Formula	Space group	Method	Result	expt.
zinc-blende InSb	-	DFT-PBEsol	mean lattice thermal conductivity at 300 K 13.41 W/(m K); mean lattice thermal conductivity at 300 K with a single isotope of each element 13.49 W/(m K)	thermal conductivity = 18 W/(m K) (1e+17 carriers per cm³, 273 K, n-type)
HfFe4Si3	P4/mmm, No. 123	LDA (VWN)	density of states within about 0.2 eV of the Fermi level 0.371 states/eV per atom	-